Simulation summary

1. rhombohedral S3Ti2 (space group #148), phosphorus on the sulfur site, 1 of 18 replaced: LDA density of states within about 0.4 eV of the Fermi energy 0.639 states/eV per atom
2. Sc8C3O (space group R-3m), Mo substituting for Sc (next to 3 C), 1 in 16: r²SCAN+SOC density of states within about 0.4 eV of the Fermi energy 0.606 states/eV per atom
3. tetragonal Ag2NbPd9 (space group #123), gold on the palladium site (site 1 of 4), 1 of 18 replaced: PBEsol density of states within about 0.4 eV of the Fermi energy 0.828 states/eV per atom
4. cubic BCu2Pd6 (space group #225), nickel on the palladium site, 1 of 24 replaced: HISS (remark: doubtful) density of states within about 0.4 eV of the Fermi energy 0.250 states/eV per atom
5. monoclinic Hf3Se6Te2Ti (space group #10): r²SCAN+D3(BJ) density of states within about 0.4 eV of the Fermi energy 0.264 states/eV per atom
6. Y5Se5S2 (space group C2/m): r²SCAN+SOC density of states within about 0.4 eV of the Fermi energy 0.185 states/eV per atom
7. orthorhombic PtSe4Y5 (space group #69): PBEsol density of states within about 0.4 eV of the Fermi energy 0.542 states/eV per atom
8. Sr2Pt4GaAl3 (space group C222), K substituting for Sr, 1 in 6: PBEsol density of states within about 0.4 eV of the Fermi energy 0.449 states/eV per atom